Simulation summary

polar orthorhombic (Pca21) Hf0.5Zr0.5O2 (ε = -2% (biaxial), (101) film, Hf16Zr16O64 SQS supercell, uniform P reversal, oxygen moving across the cation planes via a Pbcm structure) was studied in r2SCAN+rVV10, where its volume per cation site (at the transition state) equals 32.18 Å³ and its theoretical band gap (at the transition state) equals 4.68 eV.

Y- and Ta-codoped o-HfO2 (Pca2₁), Y at 6.25% and Ta at 6.25% of the cation sublattice ((001) thin film, -2% epitaxial strain, one Hf28Y2Ta2O64 SQS supercell, lowest unconstrained path found for ferroelectric switching of 32 f.u.) was studied in r2SCAN+rVV10, where its volume per cation site (at the transition state) equals 32.52 Å³ and its theoretical band gap (at the transition state) equals 4.25 eV.